r²SCAN+rVV10 predicts that rubidium tin telluride (Rb4Sn2Te7) (C2) has a theoretical density of 4.45 g cm⁻³, an energy relative to competing phases of 27 meV/atom and an atomization energy per atom of 2.90 eV/atom. r²SCAN+rVV10 gives LiMgCd2BeInS6 (P2/m) a theoretical density of 3.58 g cm⁻³, an energy relative to competing phases of 116 meV/atom and an atomization energy per atom of 3.60 eV/atom. optB86b-vdW gives B2SeS (P3m1) a theoretical density of 3.63 g cm⁻³. r²SCAN+rVV10 predicts that barium hafnium selenide (BaHfSe3) (Pnma) has a theoretical density of 6.79 g cm⁻³, an energy relative to competing phases of -32 meV/atom and an atomization energy per atom of 5.35 eV/atom.